Computed values

- SiRu2O6 [P-31m]: SevenNet-l3i5 (machine-learned potential) average volume per atom 9 A^3/atom
- SrAuLiSi2 [I-4m2]: DFT-HSE06 average volume per atom 19 A^3/atom
- ordered Ba0.5Sr0.5FBr [P4mm]: DFT-PBEsol average volume per atom 23 A^3/atom
- MgInAlO4 [R3m], -1% uniaxial deformation along [0001]: DFT-r2SCAN average volume per atom 11 A^3/atom
- In4Ga3Sb3As4 [R3m]: GAM average volume per atom 31 A^3/atom
- Ir3Pt [P4/mmm]: DFT (LDA) average volume per atom 14 A^3/atom
- Ni5ZnSe [P4/mmm]: HSEsol average volume per atom 12 A^3/atom
- In2Bi2Se5 [P-3m1], -3% biaxial strain in the (0001) plane: r2SCAN+D3(BJ) average volume per atom 26 A^3/atom